First-principles data

formula, case, theory, remark, log10 of the uptake selectivity for W(110) over Si3N4 (ratio of rates) at 250 °C, log10 of the uptake selectivity for W(110) over Si3N4 (ratio of rates) at 400 °C
"clean W(110) vs. a-Si3N4, σ(NH2) = 4.3 nm⁻², σ(NH) = 4.3 nm⁻²", "initial uptake of MoCl5 after the inhibitor CF3COOH (100 Pa; a full layer wherever it stays), precursor gas at 10 Pa", transition-state theory on r2SCAN+rVV10 (no better than guessing on published processes), "this method missed its lab check on sticking probabilities; first steps on ideal surfaces, not a film's selectivity; one patch of a glass that a learned potential made; the slab has a lower form; this approach missed its lab check on selectivity; uptake on Si3N4 is rough; uptake on W(110) is rough", 19.9, 15.9